Simulation summary

amorphous Hf0.9Nd0.1O1.95 on 4H-SiC was studied in r2SCAN with hybrid band edges (remark: a learned potential made the glass; 4f levels left out), where its ΔE$_{v}$ (hole barrier) equals 2.142 eV.